First-principles data

Q: What does DFT (r2SCAN) give for H_i in a-In-Ga-Zn-O (In:Ga:Zn = 3:1:2) (168-atom sample no. 5, Fermi level at the conduction band minimum, against ½H2) (remark: a learned potential made the glass; the activation energy is too high, to judge by measurements)?
A: The E_f + E_m (lowest formation energy, long-range migration barrier), q = +1 is -0.14 eV.

Q: What does HISS give for H_i in a-InGaZnO4 (quench rate 270 K/ps) (168-atom sample no. 3, Fermi level at the conduction band minimum, against ½H2) (remark: a learned potential made the glass; the activation energy is too high, to judge by measurements)?
A: The E_f + E_m (lowest formation energy, long-range migration barrier), q = +1 is 0.62 eV.

Task: estimate the hybrid DFT (HSE06) result for V_O in a-In2O3 (180-atom sample no. 2, Fermi level at the conduction band minimum, against ½O2) (remark: a learned potential made the glass; not checked against measurements; corrected for the glass's own relaxation).
Answer: E_f + E_m (lowest formation energy, long-range migration barrier), q = +2 2.02 eV

Q: What does hybrid DFT (HSE06) give for interstitial hydrogen in amorphous gallium zinc oxide (Ga:Zn = 1:2) (156-atom sample no. 1, Fermi level at the conduction band minimum, against ½H2) (remark: a learned potential made the glass; the activation energy is too high, to judge by measurements)?
A: The E_f + E_m (lowest formation energy, long-range migration barrier), q = +1 is 0.80 eV.

Q: What does DFT (r2SCAN) give for an O vacancy in amorphous In-Ga oxide (In:Ga = 1:1) (mean over samples, Fermi level at the conduction band minimum, against ½O2) (remark: a learned potential made the glass; not checked against measurements)?
A: The E_f + E_m (lowest formation energy, long-range migration barrier), q = +2 is 3.16 eV.

Q: What does DFT (r2SCAN) give for an O vacancy in amorphous In-Ga-Zn oxide (In:Ga:Zn = 10:1:1) (177-atom sample no. 2, Fermi level at the conduction band minimum, against ½O2) (remark: a learned potential made the glass; not checked against measurements)?
A: The E_f + E_m (lowest formation energy, long-range migration barrier), q = +2 is 2.41 eV.

Q: What does hybrid DFT (HSE06) give for interstitial H in amorphous In-Ga oxide (In:Ga = 2:1) (mean over samples, Fermi level at the conduction band minimum, against ½H2) (remark: a learned potential made the glass; the activation energy is too high, to judge by measurements)?
A: The E_f + E_m (lowest formation energy, long-range migration barrier), q = +1 is 0.08 eV.

Q: What does HSE06 (relaxed in HSE06) give for O-site vacancy in amorphous quaternary In–Ga–Zn–O, In:Ga:Zn = 1:2:1 (171-atom sample no. 4, Fermi level at the conduction band minimum, against ½O2) (remark: a learned potential made the glass; not checked against measurements; corrected for the glass's own relaxation)?
A: The E_f + E_m (lowest formation energy, long-range migration barrier), q = +2 is 3.97 eV.

Q: What does DD-PBE0 give for interstitial hydrogen in amorphous indium zinc oxide (In:Zn = 1:2) (156-atom sample no. 5, Fermi level at the conduction band minimum, against ½H2) (remark: a learned potential made the glass; the activation energy is too high, to judge by measurements)?
A: The E_f + E_m (lowest formation energy, long-range migration barrier), q = +1 is 0.31 eV.

Task: estimate the DD-PBE0 result for oxygen vacancy in amorphous In–Ga–O (In:Ga = 3:1) (180-atom sample no. 2, Fermi level at the conduction band minimum, against ½O2) (remark: a learned potential made the glass; not checked against measurements).
Answer: E_f + E_m (lowest formation energy, long-range migration barrier), q = +2 3.67 eV

Task: estimate the hybrid DFT (HSE06) result for interstitial H in amorphous In-Ga-Zn oxide (In:Ga:Zn = 5:1:3) (mean over samples, Fermi level at the conduction band minimum, against ½H2) (remark: a learned potential made the glass; the activation energy is too high, to judge by measurements).
Answer: E_f + E_m (lowest formation energy, long-range migration barrier), q = +1 0.03 eV

Task: estimate the HSE06 (relaxed in HSE06) result for oxygen vacancy in amorphous Ga–Zn–O (Ga:Zn = 1:1) (162-atom sample no. 6, Fermi level at the conduction band minimum, against ½O2) (remark: a learned potential made the glass; not checked against measurements).
Answer: E_f + E_m (lowest formation energy, long-range migration barrier), q = +2 5.10 eV

Task: estimate the HISS result for oxygen vacancy in amorphous In–Ga–O (In:Ga = 1:2) (180-atom sample no. 6, Fermi level at the conduction band minimum, against ½O2) (remark: a learned potential made the glass; not checked against measurements; the highest saddle's energy is only estimated; corrected for the glass's own relaxation).
Answer: E_f + E_m (lowest formation energy, long-range migration barrier), q = +2 5.23 eV

Q: What does HISS give for an O vacancy in amorphous In-Ga-Zn oxide (In:Ga:Zn = 2:1:2) (mean over samples, Fermi level at the conduction band minimum, against ½O2) (remark: a learned potential made the glass; not checked against measurements)?
A: The E_f + E_m (lowest formation energy, long-range migration barrier), q = +2 is 4.22 eV.

Task: estimate the hybrid DFT (HSE06) result for interstitial H in amorphous In-Ga-Zn oxide (In:Ga:Zn = 2:3:1) (174-atom sample no. 2, Fermi level at the conduction band minimum, against ½H2) (remark: a learned potential made the glass; the activation energy is too high, to judge by measurements).
Answer: E_f + E_m (lowest formation energy, long-range migration barrier), q = +1 0.15 eV

Task: estimate the DFT (r2SCAN) result for interstitial H in amorphous Ga-Zn oxide (Ga:Zn = 1:5) (150-atom sample no. 5, Fermi level at the conduction band minimum, against ½H2) (remark: a learned potential made the glass; the activation energy is too high, to judge by measurements).
Answer: E_f + E_m (lowest formation energy, long-range migration barrier), q = +1 0.23 eV

Task: estimate the HISS result for H_i in a-In-Ga-Zn-O (In:Ga:Zn = 1:3:2) (168-atom sample no. 3, Fermi level at the conduction band minimum, against ½H2) (remark: a learned potential made the glass; the activation energy is too high, to judge by measurements; the highest saddle's energy is only estimated).
Answer: E_f + E_m (lowest formation energy, long-range migration barrier), q = +1 1.28 eV

Q: What does DD-PBE0 give for H_i in a-In-Ga-Zn-O (In:Ga:Zn = 1:4:1) (174-atom sample no. 7, Fermi level at the conduction band minimum, against ½H2) (remark: a learned potential made the glass; the activation energy is too high, to judge by measurements)?
A: The E_f + E_m (lowest formation energy, long-range migration barrier), q = +1 is 1.07 eV.

Task: estimate the hybrid DFT (HSE06) result for oxygen vacancy in amorphous In–Zn–O (In:Zn = 5:1) (174-atom sample no. 5, Fermi level at the conduction band minimum, against ½O2) (remark: a learned potential made the glass; not checked against measurements; corrected for the glass's own relaxation).
Answer: E_f + E_m (lowest formation energy, long-range migration barrier), q = +2 2.11 eV

Q: What does HSE06 (relaxed in HSE06) give for O-site vacancy in amorphous quaternary In–Ga–Zn–O, In:Ga:Zn = 4:1:1 (174-atom sample no. 6, Fermi level at the conduction band minimum, against ½O2) (remark: a learned potential made the glass; not checked against measurements; the highest saddle's energy is only estimated)?
A: The E_f + E_m (lowest formation energy, long-range migration barrier), q = +2 is 2.64 eV.

Task: estimate the hybrid DFT (HSE06) result for H_i in a-In-Ga-Zn-O (In:Ga:Zn = 2:1:1) (171-atom sample no. 3, Fermi level at the conduction band minimum, against ½H2) (remark: a learned potential made the glass; the activation energy is too high, to judge by measurements).
Answer: E_f + E_m (lowest formation energy, long-range migration barrier), q = +1 0.17 eV

Q: What does HISS give for a-Ga2O3:H_i (180-atom sample no. 7, Fermi level at the conduction band minimum, against ½H2) (remark: a learned potential made the glass; the activation energy is too high, to judge by measurements)?
A: The E_f + E_m (lowest formation energy, long-range migration barrier), q = +1 is 1.57 eV.

Q: What does DFT (r2SCAN) give for O-site vacancy in amorphous quaternary In–Ga–Zn–O, In:Ga:Zn = 5:1:6 (162-atom sample no. 6, Fermi level at the conduction band minimum, against ½O2) (remark: a learned potential made the glass; not checked against measurements)?
A: The E_f + E_m (lowest formation energy, long-range migration barrier), q = +2 is 2.80 eV.

Task: estimate the DD-PBE0 result for interstitial H in amorphous In-Ga oxide (In:Ga = 1:5) (180-atom sample no. 5, Fermi level at the conduction band minimum, against ½H2) (remark: a learned potential made the glass; the activation energy is too high, to judge by measurements).
Answer: E_f + E_m (lowest formation energy, long-range migration barrier), q = +1 1.39 eV